Calculated properties

At the DFT-PBEsol level, Ca2Co3Pt in R-3m, rhombohedral shows a DOS near EF (about ±0.2 eV) of 1.115 states/eV per atom, a spin polarization near the Fermi level of -53.63 %, a Voigt–Reuss–Hill shear modulus of 47.44 GPa, a Hill-averaged Young's modulus of 124.7 GPa, an elastic stiffness c11 of 179.8 GPa and an elastic stiffness c12 of 87.80 GPa.
At the MS1 level, Cs2VI3F in Immm, orthorhombic (+2% strain applied along the [010] axis) shows a highest spin magnetic moment among all atomic sites of 2.693 μ_B.
At the DFT (r2SCAN) level, Zn3Al2S5Se in R3, rhombohedral ((0001) biaxial strain, ε∥ = -1.5%, ε⊥ = 0) shows a static dielectric constant κ of 8.0.
According to r2SCAN+rVV10, PdGeTe4 in P2/m, monoclinic (remark: without LO-TO splitting) has an ω_max(Γ) of 190 cm⁻¹.
At the DFT-PBEsol level, HfCoZn in Cmcm, orthorhombic (+0.75% strain applied along the [100] axis) shows a volume per atom of 14.6 A^3/atom.
At the DFT-PBEsol level, Cd2HgBe2Se5 in R3m, rhombohedral shows a lowest ω_opt(Γ) (< 0 if imaginary) of 21.81 cm⁻¹.
At the DFT (LDA) level, TaIr5 in P2/m shows a DOS near EF (about ±0.4 eV) of 0.686 states/eV per atom.
According to TM, Cs3TlF4 in R3m, rhombohedral has a theoretical minimum vertical band gap of 4.524 eV.
At the DFT (r2SCAN) level, Cr3N2 in R-3m shows a lowest ω_opt(Γ) (< 0 if imaginary) of 138.8 cm⁻¹.
According to r2SCAN+D3(BJ), ScIn2GaN4 in C2/m (+3% biaxial strain in the (010) plane) (remark: doubtful) has a mean clamped-ion dielectric constant of 9.104 and a directionally averaged long-wavelength refractive index of 3.017.
According to DFT (LDA), TaNb5S6 in P-31m, trigonal ((0001) biaxial strain, ε∥ = +3%, ε⊥ = 0) has a DOS near EF (about ±0.4 eV) of 0.636 states/eV per atom, an elastic strain energy of 33.99 meV/atom and a mean in-plane normal stress in the tension-positive convention of 11.46 GPa.
At the MACE-MPA-0 (machine-learned potential) level, MgAl5 in P-6m2 shows a formation energy from the elements of 0.04 eV atom⁻¹.
At the GFN1-xTB (tight binding) level, SiGe in Pmna, orthorhombic shows a volume per atom of 23.0 A^3/atom.
According to DFT-PBEsol, RbCsS in P4/nmm, tetragonal (remark: doubtful) has an orientationally averaged effective hole mass (harmonic average) of 1.980 m_0.
According to DFT (LDA), ScAlO3 in P2_1/m, monoclinic (ε_biax = +1.5% in the (100) plane) has a theoretical minimum vertical band gap of 5.058 eV.
According to DFT (LDA), Be2SSe in P-4m2 (+1% biaxial strain in the (100) plane) has a theoretical minimum vertical band gap of 2.576 eV.